Computed values

compound & system & functional & IAO partial charge of the central Si [e] & q$_{IAO}$(leaving Ge) [e] & Si-F WBO (newly formed bond) \\
\hline
second intermediate in the aqueous cleavage of the Si-Ge bond of Si(OH)3-GeH3 (a cluster model of SiGe) by F⁻ with NH4⁺ & 3 further explicit waters, etchant at 1 mol/L, its parts already together, associative path; at this point: with the bond broken and a new group on the center & ωB97M-V/SMD//B3LYP-D4 & 1.99 & -0.36 & 0.61 \\